Simulation summary

formula & case & method & remark & ΔE for removal of neutral OH to infinity (all atoms frozen) [eV] \\
\hline
OH/H-terminated GaN(10-10) surface, with one OH atop every topmost Ga and one H atop every topmost N & recoil ejection of OH from the surface, surface-normal impulse toward the vacuum on all of OH, linked to the slab by 1 O–Ga bond, its O located 0.48 Å below the uppermost atom, 0.99 nm² cell at 0 K & PBEsol on r2SCAN geometries & not checked against measurements & 5.22 \\